PtAs2 (space group C2/c, no. 15); DFT (PBEsol) (remark: doubtful); static permittivity 27.9
PdCl2 (space group C2/c, no. 15); PBE+rVV10L; calculated band gap 0.67 eV